r2SCAN run on fcc Cu Σ5 (310)[001] symmetric tilt grain boundary with Ti segregant, substituting for Cu, 1.24 solute atoms per nm² (remark: the functionals differ on the solute's moment) finished: local magnetic moment on the Ti solute = 0.41 Bohr magnetons
PBEsol on HSE06 geometries run on wurtzite AlN in P63mc, Ru on Al's site, charge -1, spin 1, about C3v symmetry, nucleus: Al with 4 N at 1.86 to 1.93 Å, 3.21 Å from the atom with the most spin, mean of 3 alike (remark: the ground state is unsure) finished: e²qQ/h of ²⁷Al = 4.54 MHz, net spin within the atom's Voronoi cell = 0.004 electrons
LAK on r²SCAN geometries run on a-GaZnO (Ga:Zn = 1:5), O atom (bonded to 1 Ga and 2 Zn at 1.82 to 1.97 Å), defect-free, quenched sample 7 (remark: such values missed their lab check; a learned potential made the glass) finished: ¹⁷O quadrupolar coupling constant C_Q = 3.57 MHz
r²SCAN+rVV10 run on polar Pca2₁ ZrO₂ containing Zn on 3.12% of cation sites together with compensating O-site vacancies on 1.56% of O sites, (001) film at +2% biaxial strain, one quasi-random Zr31ZnO63 cell, uniform polarization reversal through the tetragonal structure (remark: the tetragonal structure is no minimum here, so the path may pass by others) finished: volume per cation site (TS) = 34.91 Å^3, calculated bandgap (at the transition state) = 4.31 eV
B3LYP-D4/C-PCM run on first intermediate along the pathway for F⁻-induced breaking of the Si-N bond of the SiNₓ model cluster Si(OH)₃-NHSi(NH₂)₃ in water, 3 further explicit waters, etchant at 1 mol/L, associative path; at this point: adduct finished: Si–N_LG distance (LG: leaving group) = 1.747 Å, new Si–F bond length = 1.858 Å, angle between the newly bound group and the leaving group at the reaction center = 86 deg
harmonic transition-state theory on optB88-vdW//rev-vdW-DF2 run on CCCHCO* dissociation to CCHCC* + O* at the (100) surface of iridium (remark: the same calculation in rev-vdW-DF2 missed its lab check on barriers) finished: log10(kf/s⁻¹) at 200 °C = -0.4, log10(kf/s⁻¹) at 300 °C = 1.8, log10(kf/s⁻¹) at 400 °C = 3.3, log10(k_rev/s⁻¹) at 300 °C, per site at unit coverages = 4.5
PBEsol on r²SCAN+rVV10 geometries run on polar o-phase (Pca21) ZrO₂ (101) film with 8 layers of metal ions and vacuum on both sides, polar axis c, with 1 × (O added as a peroxide) on each face per 37 Å² cell (remark: not checked against measurements) finished: parent-crystal ΔE vs. bulk monoclinic (P21/c) = 52.3 meV per cation
HISS run on monoclinic HfO₂ in #14, V_O-W_Hf, on the O site with 4 Hf neighbours at a mean 2.20 Å, net spin 2 μB at charge 0 and 3 μB at charge -1, in a metastable form at charge -1 (remark: such values missed their lab check) finished: vertical optical transition energy for electron ionization at q = -1 = 1.51 eV
r²SCAN with semicore states run on a-GaZnO (Ga:Zn = 5:1), O atom (bonded to 3 Ga at 1.83 to 1.98 Å) (the higher in coupling of 2 such), defect-free, quenched sample 7 (remark: such values missed their lab check; a learned potential made the glass) finished: ¹⁷O quadrupolar coupling constant C_Q = 5.30 MHz
HSE06 run on bixbyite In2O3 in Ia-3, N on O's site next to Zn on In's site, charge +3, spin 1/2, on the In site with 6 O at a mean 2.19 Å, about C1 symmetry, nucleus: N with 2 O at 1.33 Å and 1 Zn at 1.93 Å, part of the defect and with the most spin finished: isotropic ¹⁴N hfcc = 42.8 MHz, ¹⁴N anisotropic hyperfine constant b (A∥ = a + 2b) = 36.6 MHz, ¹⁴N nuclear quadrupole coupling constant = 4.76 MHz, quadrupole asymmetry parameter = 0.32, net spin within the atom's Voronoi cell = 0.591 electrons, Ns↑ − Ns↓ in the atom's PAW sphere = 0.022 electrons
r2SCAN run on Cl substituting for Si at the coincidence interface of tetragonal MoSi2(110) with bcc Ta(110), substituting on the most open Si site, one solute atom per 1.06 nm², matched at 3:7 surface cells, rotated by 24.7°, Ta strained by 1.4% and -3.1% (remark: not checked against measurements; an idealized interface, with no sites tried inside the Ta) finished: solute segregation energy, referenced to a substitutional site in bulk MoSi₂ (negative values favour segregation) = -1.45 eV
r²SCAN+rVV10//rev-vdW-DF2 run on CCCHC(O)CO adsorbed on Rh(100) (remark: the same calculation in rev-vdW-DF2 missed its lab check) finished: formation energy taking CH₄(g), H₂O(g) and H₂(g) as reference states = 6.99 eV